DFT results

According to HSE06 on r2SCAN geometries, an O atom (bonded to 2 Ga and 1 Zn; 3.29 Å from the defect) at interstitial H (charge -1; as a hydroxyl; nearest metals Zn at 2.3 Å, Zn at 2.4 Å, Ga at 3.0 Å, In at 3.0 Å and Zn at 3.0 Å) in a-InGaZnO₄ (low density, 5.53 g/cc) (remark: such values missed their lab check; a learned potential made the glass; metals trap two of the electrons, and in HSE06 such forms are almost never as stable as charge +1; includes a lasting rearrangement of the glass) has an electric quadrupole coupling constant C_Q of the O-17 nucleus of 5.85 MHz.